Calculated properties

DFT (r2SCAN) run on GaAl4P2As3 in R3m, neutral As-on-Ga antisite, 70-atom cell finished: mean outward shift of the defect site's first shell of neighbours = 0.143 Å, largest shift of a host atom = 0.202 Å
hybrid DFT (HSE06) run on Al5NP4 in I-4, #82, neutral N-on-P antisite (N_P), calculated in a cell of 30 atoms finished: mean outward shift of the defect site's first shell of neighbours = -0.337 Å, largest shift of a host atom = 0.355 Å
DFT (r2SCAN) run on La3SeO3 in R-3, neutral O vacancy, 28-atom cell finished: mean outward shift of the defect site's first shell of neighbours = 0.097 Å, largest shift of a host atom = 0.126 Å
DFT (r2SCAN) run on RhPd14Ag in Amm2, neutral Rh-on-Pd antisite (site 3 of 7), 48-atom cell finished: mean outward shift of the defect site's first shell of neighbours = -0.015 Å, largest shift of a host atom = 0.022 Å
DFT (r2SCAN) run on Rb2AgAsS4 in P-1, #2, neutral Ag monovacancy (V_Ag), calculated in a cell of 32 atoms finished: mean outward shift of the defect site's first shell of neighbours = 0.202 Å, largest shift of a host atom = 0.544 Å
DFT (r2SCAN) run on Ti6CuGa2 in P-62m, #189, neutral Ga monovacancy (V_Ga), calculated in a cell of 27 atoms finished: mean outward shift of the defect site's first shell of neighbours = -0.022 Å, largest shift of a host atom = 0.765 Å
DFT (r2SCAN) run on CrRh2Ni5 in Pbam, #55, neutral Rh-on-Ni antisite (Rh_Ni) (site 1 of 3), calculated in a cell of 32 atoms finished: mean outward shift of the defect site's first shell of neighbours = 0.030 Å, largest shift of a host atom = 0.059 Å
DFT (r2SCAN) run on La6SiP2S3 in C2/m, #12, neutral La monovacancy (V_La) (next to 2 P, 3 S and 1 Si), calculated in a cell of 36 atoms finished: mean outward shift of the defect site's first shell of neighbours = 0.135 Å, largest shift of a host atom = 0.187 Å